| formula | symmetry | functional | result |
|---|---|---|---|
| Ba2PtSi | R3m | DFT-HSE06 | calculated band gap 0.0 eV |
| BaLaPd2In4 | Amm2 | DFT-r2SCAN | perceptual lightness L* 79; colour parameter a* -1; CIELAB b* (+ yellow, − blue) -1; C* (CIELAB color) 1 |
| SnTaS3 | #62 | DFT-HSE06 | calculated band gap with SOC 0.00 eV |
| SrCaMn(PO4)2 | #2 | r²SCAN+U | average Bader charge of Sr 1.71 e; average Bader charge of Ca 1.63 e; average Bader charge of Mn 1.58 e; average Bader charge of P 3.86 e; average Bader charge of O -1.58 e |